HSE06 gives polar orthorhombic (Pca21) Hf0.5Zr0.5O2 with S on 6.25% of the anion sites (zero pressure, one Hf16Zr16O60S4 SQS) (remark: not checked against measurements) a calculated band gap (counting any defect levels) of 3.8 eV.

HSE06-D3(BJ)//r2SCAN+rVV10 predicts that the reaction O-H* + Cu(dmap)2 → O-Cu(dmap)* + Hdmap (first ligand exchange; dmap = 1-dimethylamino-2-propoxo) on silanol-terminated SiO2(101) in the α-cristobalite structure, α_OH = 4.9 OH/nm² (single silanols only) (1.63 nm² surface cell) (remark: r2SCAN+rVV10 missed its lab check on barriers) has an activation barrier (from the adsorbed state) of 0.10 eV, a transition-state energy (relative to the separated reactants) of -1.87 eV, a reverse barrier (from the adsorbed products) of 0.04 eV and an overall barrier (largest rise from any state to a later one, desorption included) of 1.48 eV.

r2SCAN+rVV10 gives the reaction [C2H3O2]* + MoF6 → F* + [C2H3O2]MoF5* at a full inhibitor layer of acetic acid (bound by AcOH → C2H3O2* + ½ H2; 7.4 per nm²) on clean W(110) surface (1.48 nm² supercell) (remark: not checked against measurements) a transition-state energy (relative to the separated reactants) of 1.45 eV and a reaction energy (from the separated reactants to the adsorbed products) of -0.88 eV.

LAK on r2SCAN geometries gives a Ga atom (bonded to 4 O at 1.84 to 1.88 Å) in amorphous mixed oxide of indium, gallium and zinc in the atomic proportions 1:1:2 (pristine structure from quench run 6) (remark: such values missed their lab check; a learned potential made the glass; the sign means little, as η is near 1) a quadrupole coupling C_Q of ⁷¹Ga of 10.7 MHz.

optB88-vdW//rev-vdW-DF2 gives N2(ads) on HfN(100) with Hf/N termination (remark: the same calculation in rev-vdW-DF2 missed its lab check on binding energies; the program warned about an electronic state) a harmonic free energy of adsorption at 10 Pa (200 °C) of 0.30 eV, a harmonic free energy of adsorption at 10 Pa (300 °C) of 0.51 eV and a harmonic free energy of adsorption at 10 Pa (400 °C) of 0.72 eV.

scalar-relativistic r2SCAN predicts that an isolated pair of neutral C and Al atoms (lowest electronic state found) has a highest occupied orbital energy (0.3 Å apart) of -7.28 eV, a highest occupied orbital energy (0.35 Å apart) of -6.66 eV, a highest occupied orbital energy (0.4 Å apart) of -6.59 eV, a highest occupied orbital energy (0.45 Å apart) of -6.63 eV, a highest occupied orbital energy (0.5 Å apart) of -6.81 eV and a highest occupied orbital energy (0.6 Å apart) of -6.96 eV.

HSE06 ΔSCF on r2SCAN+rVV10 geometries gives a surface Hf atom (bonded to 6 O, and to N of the adsorbate; 1.4 Å below the adsorbate-free surface's top heavy atom; one of 2 alike) beside intact adsorbed N2H4 on pristine monoclinic HfO2(-111) (surface coverage 0.76 nm⁻²) (remark: its lab check passed, but had no case like this; its calibration, in a metal, may not carry over; less sure for a transition metal in a compound) a core-level Hf 4f7/2 binding energy (from the vacuum level of the adsorbate-free surface, calibrated to one measured line) of 21.64 eV.

r2SCAN with semicore states predicts that an In atom (bonded to 5 O at 2.04 to 2.34 Å) in amorphous InGaZnO4 of low density (4.75 g/cm³) (defect-free, quenched sample 6) (remark: such values missed their lab check, which had only other elements; a learned potential made the glass; the sign means little, as η is near 1) has a quadrupole coupling C_Q of ¹¹⁵In of 229 MHz.

a collision-limit estimate on ωB97M-V//PBE0-D3(BJ) with Lindemann falloff predicts that the gas-phase reaction Al(iPr-amd)(C2H5)2 → Al(C2H5)2 + iPr-amd (iPr-amd: N,N'-diisopropylacetamidinate) (remark: not checked against measurements) has a log10 of an upper bound on the rate constant in s⁻¹ (300 °C, in 100 Pa of N2) of -26.3.

LAK on r2SCAN geometries predicts that an H atom (neighbours Ga at 1.57 Å (which has 3 O); nearest O at 2.78 and 2.79 Å) at an O vacancy holding one H (charge 0; as H on metal; the missing O was bonded to 1 Ga and 3 Zn; nearest metals Ga at 1.9 Å, Zn at 2.4 Å, Zn at 2.6 Å, Ga at 2.8 Å and Zn at 2.9 Å) in amorphous Ga-Zn oxide (Ga:Zn = 1:1) (remark: a learned potential made the glass; this form is never the stable one in HSE06) has a net s spin on the atom (in its PAW sphere) of 0.003 electrons.

r2SCAN+SOC predicts that NiAs-type nickel bismuthide (remark: not checked against measurements) has a product ρλ of resistivity and mean free path (constant mean free path, along a) of 9.41 ×10⁻¹⁶ Ω m², a product ρλ of resistivity and mean free path (constant mean free path, along c) of 11.6 ×10⁻¹⁶ Ω m² and a product ρλ of resistivity and mean free path (constant mean free path, averaged over directions) of 10.1 ×10⁻¹⁶ Ω m².

r2SCAN+rVV10 predicts that the reaction O-H* + TaCl5 → O-TaCl4* + HCl (first ligand exchange) on amorphous Ta2O5 surface with an OH density of 4.7 nm⁻² (1.27 nm² surface cell) (remark: this method missed its lab check on barriers; one patch of a glass that a learned potential made; other bonds change too) has an activation barrier (from the adsorbed state) of 0.58 eV, a transition-state energy (relative to the separated reactants) of -1.97 eV, a reverse barrier (from an intermediate) of 0.06 eV and an overall barrier (largest rise from any state to a later one, desorption included) of 1.08 eV.

optB88-vdW//rev-vdW-DF2 predicts that an adlayer of atomic Cl on Co/Si-terminated CoSi(100) (1.17 nm² cell) (remark: not checked against measurements; the surface itself rearranges) has a mean formation energy per adsorbate (8.5 per nm², against Cl2(g)) of -1.73 eV, a mean formation energy per adsorbate (10.2 per nm², against Cl2(g)) of -1.54 eV, a mean formation energy per adsorbate (11.1 per nm², against Cl2(g)) of -1.42 eV and a mean formation energy per adsorbate (13.7 per nm², against Cl2(g)) of -1.12 eV.

RPBE//r2SCAN+rVV10 gives the reaction H2O(g) → O(surface) + H2(g) on initially bare Pt(111), after adsorbing 15.0 O per nm² (0.80 nm² cell) (remark: r2SCAN+rVV10 missed its lab check; a rebuilt layer, which a real surface needn't reach; r2SCAN+rVV10's magnetism here may be an artefact) a mean reaction energy (from zero up to this coverage) of 1.96 eV.

PBEsol on HSE06 geometries gives the (H_i + H_i) complex in m-zirconia (charge +1, spin 1/2, about C1 symmetry, nucleus: Zr with 7 O at 2.13 to 2.25 Å and 1 H at 2.39 Å, with the most spin) (remark: this charge is never the stable one) a net spin on the atom (in its Voronoi cell) of 0.251 electrons.

HSE06 ΔSCF on r2SCAN+rVV10 geometries predicts that a surface N atom (bonded to 2 H and Si, and to Mo of the adsorbate; donating 2 H bonds to N; 0.7 Å below the adsorbate-free surface's top heavy atom) beside intact adsorbed Mo(NMe2)4 on a-Si3N4 with 4.3 NH2/nm² and 4.3 NH/nm² (surface coverage 0.86 nm⁻²) (remark: its lab check passed, but had no case like this; one small patch, and a learned potential made the glass; the surface is metastable, as it has a lower form; partly dissociated, with a bond stretched by over 18%; a bond of the surface opens) has a core-level N 1s binding energy (from the vacuum level of the adsorbate-free surface, calibrated to one measured line) of 402.72 eV and a core-level N 1s binding-energy shift (relative to the substrate's own line) of 1.65 eV.